DFT results

r²SCAN predicts that strontium calcium oxide (Sr₄CaO₅) in I4/m, no. 87 has an a-axis lattice thermal conductivity at room temperature (r2SCAN, phonon BTE) of 6.32 W m⁻¹ K⁻¹, a κph(300 K) parallel to b from the Peierls–Boltzmann equation at the r²SCAN level of 6.32 W m⁻¹ K⁻¹, a lattice thermal conductivity along the c axis at room temperature (BTE, r2SCAN) of 6.69 W m⁻¹ K⁻¹, a thermal-conductivity-weighted median phonon mean free path at room temperature from r2SCAN BTE calculations of 79.0 nm, a κL (avg., isotopically pure, 300 K, r2SCAN-BTE) of 6.45 W m⁻¹ K⁻¹ and a four-phonon contribution to the total scattering rate of heat-carrying phonons at room temperature (BTE, r2SCAN) of 9.2 %.